Q: What does DFT (LDA) give for the (1 0 0) lithium manganese phosphate surface (space group I-4, no. 82) (film thickness 9.7 Å)?
A: The electron affinity (EA) is 4.4 eV.

Task: estimate the PET-OMat-S (machine-learned potential) result for As6Cs7In2K5 (space group Pm, no. 6).
Answer: cell volume per atom 42 Å³ per atom

Q: What does PBE+D3(BJ) give for Cd substituting for Al in CuAu-ordered AlGaAs2 (space group P-4m2) (1 in 8)?
A: The substitution energy is 1.5 eV.

Q: What does DFT-PBE give for a neutral Ga vacancy (site 5 of 5) in InGa5N6 (space group P3m1) (36-atom cell)?
A: The average outward displacement of the defect's nearest neighbors is 0.268 angstrom and the largest displacement magnitude among host-lattice atoms is 0.283 angstrom.

Q: What does HSE03 give for the (10-10) wurtzite mercury telluride surface (film thickness 12.0 Å)?
A: The calculated smallest valence-to-conduction band gap at the same k-point is 0.831 eV.
As measured, bulk HgTe (zincblende, F-43m) has a band gap of 0.0 eV (298 K, zero-gap, direct).

Q: What does DFT (r2SCAN) give for Mg5ZnS2Se3Te (space group Pm)?
A: The ΔEf is -1.3 eV per atom.

Task: estimate the DFT-PBE result for the (11-20) ordered InP0.5Sb0.5 surface (space group R3m, no. 160) (film thickness 6.7 Å).
Answer: ionisation energy 4.9 eV

Task: estimate the DFT-PBEsol result for CoRh (space group P-6m2, no. 187).
Answer: unit-cell parameter a 2.617 angstrom, c lattice constant 4.135 angstrom, density 10.96 g cm⁻³, average nearest-neighbor distance 2.561 angstrom and minimum atomic pair distance r_min 2.561 angstrom

Task: estimate the DFT (r2SCAN) result for IrRu (space group R-3m, no. 166).
Answer: unit-cell parameter a 2.700 angstrom and c lattice constant 13.24 angstrom

Q: What does PBE+D3(BJ) give for NbS7SeVW2 (space group Pm, no. 6) (remark: doubtful)?
A: The mean density of states in a window of roughly ±0.4 eV centred on EF is 0.462 states/eV per atom.

Task: estimate the HSE06@PBE result for the (001) surface of LiAlO2 (space group P41212) (7.8 Å film).
Answer: calculated VBM–CBM gap 5.5 eV

Task: estimate the RPBE result for the (001) surface of CoAl2 (space group P2/m) (19.0 Å film).
Answer: work function Φ 4.1 eV

Q: What does optB86b-vdW give for a neutral arsenic vacancy (site 3 of 3) in ordered AlP0.5As0.5 (space group Cm, no. 8) (48-atom simulation cell, with respect to the elemental phases) (remark: doubtful: it includes the strain energy of another functional's geometry)?
A: The formation energy E_f is 3.7 eV.

Q: What does DFT-PBEsol give for OS5W2 (space group I4/mmm, no. 139) (remark: doubtful: the cell and its end members may not have kept one structure)?
A: The mixing enthalpy with respect to Pm-3m WO3 and Pm-3m WS3 is 42.29 meV atom⁻¹.

Task: estimate the WC result for Zn3CdS4 (space group P-43m) (remark: doubtful: it includes the strain energy of another functional's geometry).
Answer: mixing enthalpy with respect to F-43m CdS and F-43m ZnS 14.85 meV atom⁻¹

Task: estimate the DFT-PBE result for P substituting for O (site 5 of 6) in K2TaNbO6 (space group Pm) (8.33% P) (remark: doubtful: the moment doesn't fit the electron count, so bands are partly filled on this k-mesh).
Answer: calculated energy separation between the highest filled and lowest empty states 0.000 eV

Task: estimate the PBE+D3(BJ) result for In2Sb2SeTe5 (space group P1).
Answer: cell volume per atom 30 Å³ per atom

Task: estimate the DFT-PBEsol result for AgAl (space group R-3m).
Answer: mean density of states in a window of roughly ±0.2 eV centred on EF 0.346 states/eV per atom

Task: estimate the DFT-PBE result for Cu3InO2 (space group R-3m, no. 166).
Answer: Hill-averaged shear modulus GH 8.42 GPa, polycrystalline Young's modulus (Hill) 23.82 GPa, C11 64.68 GPa, C12 37.02 GPa, C13 39.28 GPa and C33 59.16 GPa

Task: estimate the DFT-PBEsol result for a neutral zirconium vacancy in zinc blende zirconium carbide (space group F-43m, no. 216) (periodic cell with 32 atoms) (remark: doubtful: the moment doesn't fit the electron count, so bands are partly filled on this k-mesh).
Answer: total spin magnetic moment of the cell 2.121 μ_B and largest local spin magnetic moment μ_spin 0.334 μ_B

Task: estimate the PET-OMat-S (machine-learned potential) result for a zinc-for-indium substitution (next to 3 As and 1 Sb) in AsGaIn2Sb2 (space group P3m1, no. 156) (1-in-8 replacement).
Answer: substitution energy 0.3 eV

Q: What does DFT-PBE give for Nb substituting for Hf (next to 1 S and 5 Se) in a sheet of Hf2ZrS2Se4 (1 in 6)?
A: The substitution energy is 2.0 eV.

Task: estimate the DFT (r2SCAN) result for Ge3N8Si2Sn (space group Pm, no. 6).
Answer: calculated largest gap near EF 2.773 eV and calculated energy separation between the highest filled and lowest empty states 2.773 eV

Task: estimate the DFT (r2SCAN) result for the (100) surface of GaAl2As3 (space group I-4m2) (10.0 Å film).
Answer: ionisation energy 5.5 eV

Task: estimate the revPBE result for the (0 1 0) GeSiW surface (space group Cmmm, no. 65) (film thickness 12.0 Å) (remark: doubtful: it includes the strain energy of another functional's geometry).
Answer: surface energy σ 1.6 J m-2

Task: estimate the PBE+D3(BJ) result for MoSeTe (space group Cm).
Answer: unit-cell parameter a 27.20 angstrom, cell parameter along the b axis 3.380 angstrom, c lattice constant 5.842 angstrom, density 7.659 g cm⁻³, average nearest-neighbor distance 2.590 angstrom and lattice parameter β (conventional cell) 102.4 degrees

Task: estimate the DFT (LDA) result for the (11-20) surface of CuPt-ordered Ga2PAs (space group R3m) (4.0 Å film).
Answer: electron affinity (EA) 3.8 eV

Q: What does DFT-PBE give for AlAsGa2Sb2 (space group P3m1, no. 156)?
A: The cell volume per atom is 28 Å³ per atom.

Task: estimate the DFT-PBEsol result for the (0 1 0) HfN4NbTi2 surface (space group C2/m, no. 12) (film thickness 4.6 Å).
Answer: mean density of states in a window of roughly ±0.2 eV centred on EF 0.642 states/eV per atom

Q: What does DFT-PBEsol give for the (010) surface of SnGeSb2Se2Te3 (space group Cm) (5.9 Å film)?
A: The surface energy σ is 0.2 J m-2.

Task: estimate the PBE0@PBE result for the (0001) alpha-quartz silica surface (space group P3_121, no. 152) (film thickness 12.9 Å).
Answer: calculated VBM–CBM gap 6.3 eV
Experimentally, bulk SiO2 (quartz, P3121) has a band gap of 9.0 eV (approximate).

Task: estimate the revPBE+D3(BJ) result for the (1 0 0) AlGaLa2O6 surface (space group I4/m, no. 87) (film thickness 10.8 Å) (remark: doubtful: it includes the strain energy of another functional's geometry).
Answer: surface energy σ 1.7 J m-2